{"formula": "Na2PuS3", "sg": "C2/m, #12", "xc": "DFT-r2SCAN", "300 K effective density of valence-band states N_V [cm^-3]": 4.2e+19, "ΔE to next VB (same spin) [eV]": 0.08, "splitting between the highest spin-up and highest spin-down valence states [eV]": 0.85}
{"formula": "CuInGeS4", "sg": "I-4, #82", "xc": "DFT-r2SCAN", "Cu 3d electron count per atom (filled states)": 9.7, "occupied Cu 3d band center relative to the valence band maximum [eV]": -1.29, "In 5s electron count per atom (filled states)": 1.0, "occupied In 5s band center relative to the valence band maximum [eV]": -6.77, "In 5p electron count per atom (filled states)": 1.5, "Ge 4s electron count per atom (filled states)": 1.2}